First-principles data

B2GP-PLYP-D3(BJ)//ωB97X-D3(BJ) run on gaseous HfH2, name: hafnium dihydride (remark: not checked against measurements) finished: vertical ionization potential = 7.21 eV, ionization energy (adiabatic) = 6.96 eV
r2SCAN-D4//ωB97X-D3(BJ) run on gaseous WSF3, name: trifluorosulfidotungsten (remark: not checked against measurements) finished: vertical ionization potential = 8.77 eV, ionization energy (adiabatic) = 7.91 eV, vertical electron affinity (VEA) = 1.33 eV, adiabatic electron affinity = 2.06 eV, vertical detachment energy of the anion = 2.81 eV
B2GP-PLYP-D3(BJ)//ωB97X-D3(BJ) run on gaseous Hf(NH2)2, name: diamidohafnium (remark: not checked against measurements; the spin-orbit correction may lower a closed shell slightly too much) finished: vertical ionization potential = 6.50 eV, ionization energy (adiabatic) = 6.26 eV
PBE0-D3(BJ)//ωB97X-D3(BJ) run on gaseous PMe2(OSiMe3), name: dimethyl(trimethylsiloxy)phosphine (remark: not checked against measurements) finished: vertical ionization potential = 8.12 eV, ionization energy (adiabatic) = 7.21 eV
B2GP-PLYP-D3(BJ)//ωB97X-D3(BJ) run on gaseous Mo(O2CH), name: (formato)molybdenum (remark: not checked against measurements) finished: vertical ionization potential = 7.49 eV, ionization energy (adiabatic) = 6.71 eV, vertical electron affinity (VEA) = 0.65 eV
PBE0-D3(BJ)//ωB97X-D3(BJ) run on gaseous AsH2(OMe), name: methoxyarsine (remark: not checked against measurements) finished: vertical ionization potential = 10.12 eV, ionization energy (adiabatic) = 9.06 eV
ωB97M-V//ωB97X-D3(BJ) run on gaseous ZrCl(OH)3, name: chlorotrihydroxozirconium (remark: not checked against measurements) finished: vertical ionization potential = 11.08 eV
B2GP-PLYP-D3(BJ)//ωB97X-D3(BJ) run on gaseous TaF5(NHMe2), name: (dimethylamine)pentafluorotantalum (remark: not checked against measurements) finished: vertical ionization potential = 11.86 eV, adiabatic IP (cation fragments into a weakly bound complex) = 9.29 eV, adiabatic electron affinity = 0.33 eV, vertical detachment energy of the anion = 1.05 eV